Computed values

According to HSE06 hybrid DFT, platinum replacing iron (Pt_Fe) in Heusler Co2FeSi (Pt doping level: 12.5%) has a density of states within about 0.4 eV of the Fermi level of 0.117 states/eV per atom, a spin polarisation near the Fermi level of 92.07 %, a net spin moment of the cell of 46 μB and a largest spin moment on one atom of 3.341 μB.
According to HSE06 hybrid DFT, Pd3PtS8 (C2/m, no. 12) has a density of states within about 0.4 eV of the Fermi level of 0.386 states/eV per atom.
According to HSE06 hybrid DFT, Zr3MoC2N2 (P1) has a density of states within about 0.4 eV of the Fermi level of 0.296 states/eV per atom.
According to r2SCAN+rVV10+SOC, a neutral gallium-on-zirconium antisite defect (Ga_Zr) in Zr4ZnGa (I422, no. 97) (24 atoms/cell) has a density of states within about 0.4 eV of the Fermi level of 0.919 states/eV per atom.
At the r2SCAN-L level, cadmium replacing niobium (Cd_Nb) in Nb3Te4 (P6_3/m, no. 176) (1 in every 18 substituted) shows a density of states within about 0.4 eV of the Fermi level of 0.418 states/eV per atom.
According to r2SCAN-L, a neutral vacancy on the strontium sublattice (V_Sr) in SrRh2P2 (I4/mmm, no. 139) (25 atoms/cell) has a density of states within about 0.4 eV of the Fermi level of 0.627 states/eV per atom.
According to MS1, Ru2PtAg (Cm, no. 8) has a density of states within about 0.4 eV of the Fermi level of 0.837 states/eV per atom.
According to DFT (PBEsol), In substituting for Au (site 1 of 2) in Au3Ag (I4/mmm) (1 in 24) has a density of states within about 0.4 eV of the Fermi level of 0.289 states/eV per atom.
At the r2SCAN meta-GGA level, Co7Ag5Cu2 (P3m1) shows a density of states within about 0.4 eV of the Fermi level of 0.599 states/eV per atom, a spin polarisation near the Fermi level of -54.83 % and a largest spin moment on one atom of 2.020 μB.
At the r2SCAN meta-GGA level, a neutral vacancy on the niobium sublattice (V_Nb) (next to 12 Nb and 2 W) in Nb5W (Cmmm, no. 65) (24 atoms/cell) shows a density of states within about 0.4 eV of the Fermi level of 1.148 states/eV per atom.
At the DFT-LDA level, a neutral Ni-on-Ge antisite (9-fold site) in Hf2TiNi4Ge4 (Immm) (33-atom cell) shows a density of states within about 0.4 eV of the Fermi level of 0.560 states/eV per atom.
At the r2SCAN meta-GGA level, a neutral Sr vacancy in Sr2Pt4PdGa3 (P-4m2) (30-atom cell) shows a density of states within about 0.4 eV of the Fermi level of 0.380 states/eV per atom.
At the HSE06 hybrid DFT level, In6N2P3Sb (Pm, no. 6) shows a density of states within about 0.4 eV of the Fermi level of 0.070 states/eV per atom.
At the DFT-LDA level, niobium replacing vanadium (Nb_V) (site 2 of 2) in V3Mo8 (C2/m, no. 12) (1 in every 9 substituted) shows a density of states within about 0.4 eV of the Fermi level of 0.584 states/eV per atom.
According to r2SCAN+rVV10, ScRhNi2B (P4/mmm, no. 123) has a density of states within about 0.4 eV of the Fermi level of 0.598 states/eV per atom.
According to r2SCAN meta-GGA, Lu substituting for Mn in tau-MnAl (P4/mmm) (1 in 16) has a density of states within about 0.4 eV of the Fermi level of 0.544 states/eV per atom, a spin polarisation near the Fermi level of -37.10 % and a largest spin moment on one atom of 3.111 μB.
According to rev-vdW-DF2, rhenium replacing silicon (Re_Si) in Cr3Si-type Mo3Si (1 in every 8 substituted) has a density of states within about 0.4 eV of the Fermi level of 0.596 states/eV per atom.
According to DFT (PBEsol), tantalum replacing zirconium (Ta_Zr) in Zr2AgS4 (I4_1/amd, no. 141) (1 in every 8 substituted) has a density of states within about 0.4 eV of the Fermi level of 0.358 states/eV per atom.
At the HSE06 hybrid DFT level, a neutral vacancy on the zirconium sublattice (V_Zr) in Zr2MoCu (Fm-3m, no. 225) (32 atoms/cell) shows a density of states within about 0.4 eV of the Fermi level of 0.565 states/eV per atom.
According to DFT (PBEsol), a neutral O vacancy (site 4 of 4) in WTi2IrO8 (Cmm2) (24-atom cell) (remark: doubtful: the cell isn't fully relaxed) has a density of states within about 0.4 eV of the Fermi level of 0.176 states/eV per atom.
According to DFT (PBEsol), molybdenum replacing titanium (Mo_Ti) (site 5 of 5) in HfTi5NbN7 (Imm2, no. 44) (Mo doping level: 10%) (remark: doubtful: the cells may differ in a second way, such as a distortion that only some of them made, so their differences needn't come from the stated change) has a density of states within about 0.4 eV of the Fermi level of 0.414 states/eV per atom.
According to DFT (PBEsol), Ti4MoWCr6 (I4/mmm, no. 139) has a density of states within about 0.4 eV of the Fermi level of 1.291 states/eV per atom, a highest zone-centre vibration of the computed cell of 292.6 cm⁻¹ and an energy of mixing from Ti2WCr3 and Ti2MoCr3 in the P4/mmm structure of 0.723 meV/atom.
According to r2SCAN meta-GGA, silver replacing platinum (Ag_Pt) (next to 5 Al and 7 Pt) in Pt5Al3 (Pbam, no. 55) (1 in every 20 substituted) has a density of states within about 0.4 eV of the Fermi level of 0.292 states/eV per atom.
According to r2SCAN meta-GGA, a neutral C-on-N antisite in NbMoCN (P-6m2) (32-atom cell) has a density of states within about 0.4 eV of the Fermi level of 0.378 states/eV per atom.